First-principles data

the reaction CH2CHCHCH2* + O* → CH2CHCHCH* + OH* on Ir(100); RPBE//rev-vdW-DF2 (remark: not checked against measurements); reaction energy (each species adsorbed separately): -0.24 eV
Ru(101̄0) + 1.1 Cl nm⁻² (terrace), etch step *RuO3 + *Cl → RuO3Cl(g) (the Ru is an adatom, and takes Cl from the terrace), 0.92 nm² cell; rev-vdW-DF2//r²SCAN+rVV10 (remark: not checked against measurements; its electronic state is in doubt; r2SCAN+rVV10's magnetism here may be an artefact); reaction energy (to the adsorbed products, before desorption): 0.15 eV